Calculated properties

Bi2S3 (bismuth sulfide) (R-3m, #166), -2% axial strain in the [11-20] direction / PBEsol+D3(BJ) / energy relative to the unstrained cell: 2.266 meV/atom / uniaxial stress, positive in tension: -1.507 GPa
MnCoNi (P3m1), +3% biaxial strain in the (0001) plane / MEAM (force field) / energy relative to the unstrained cell: 17.61 meV/atom / mean in-plane stress, positive in tension: 7.787 GPa
FeSi-type RuGe, (001) biaxial strain, ε = +1.5% / PET-OMat-S (machine-learned potential) / energy relative to the unstrained cell: 4.047 meV/atom / mean in-plane stress, positive in tension: 2.956 GPa
Li2IrO3 (C2/m), +3% uniaxial strain along [001] / SevenNet-0 (machine-learned potential) / energy relative to the unstrained cell: 1.631 meV/atom / uniaxial stress, positive in tension: 1.324 GPa
CuAg (P3m1, #156), (11-20) biaxial strain, ε = -1.5% / DFT-PBEsol (remark: doubtful) / energy relative to the unstrained cell: 3.226 meV/atom
Sn4ZrS10 (P-3m1, #164), biaxially strained by +1.6% in the (0001) plane, cell otherwise fixed / vdW-DF / energy relative to the unstrained cell: 5.053 meV/atom / mean in-plane stress, positive in tension: 1.926 GPa
TiZrSrBaO6 (Pmm2, #25), +1.5% axial strain in the [001] direction / vdW-DF-C09 / energy relative to the unstrained cell: 1.754 meV/atom / uniaxial stress, positive in tension: 2.718 GPa
ZnMg2O3 (P3m1, #156), (0001) biaxial strain, ε = -0.8% / rigid-ion Morse (force field) / energy relative to the unstrained cell: 0.678 meV/atom / mean in-plane stress, positive in tension: -1.184 GPa